Computed values

At the ωB97X-D3(BJ) level, gaseous OsH2⁺ (quartet, cation of: osmium dihydride) shows a harmonic wavenumber (mode 1 of 3 in ascending order) of 684 cm-1, a harmonic wavenumber (mode 2 of 3 in ascending order) of 2214 cm-1 and a harmonic wavenumber (mode 3 of 3 in ascending order) of 2281 cm-1.
At the rev-vdW-DF2 level, the band of the wag of NH2 bonded to Ga (mixed with the torsion of NH3 bonded to Ga; torsion of NH2 bonded to Ga; the 3rd highest in wavenumber of 3 such; 2 modes per cell) on (0001) surface of GaN with three quarters of the outermost gallium atoms bonded to NH2 and the remainder to NH3 (A_cell = 1.0 nm²) (remark: the slab has an unscreened polarization field) shows a harmonic wavenumber (intensity-weighted mean) of 592 cm-1.
According to PBEsol at r2SCAN's lattice, Al on Si's site next to C on O's site in α-quartz SiO2 [P3221] (charge +1, C1 symmetry, local vibrational mode: the only one, mainly a stretch of O-C) (remark: its lab check passed, but had no case like this) has a harmonic wavenumber of 1450 cm-1.
At the rev-vdW-DF2 level, the band of the bend of NH bonded to two Si (the highest in wavenumber of 3 such; one mode per cell) at the reacting site after the step N-H* + SiMe3Cl → N-SiMe2Cl* + CH4 on β-Si3N4(0001) with 6.0 NH2 and 6.0 NH per nm² (1.5 nm² cell) (remark: such values missed their lab check in r2SCAN+rVV10; the product may have lower forms) shows a harmonic wavenumber of 1260 cm-1.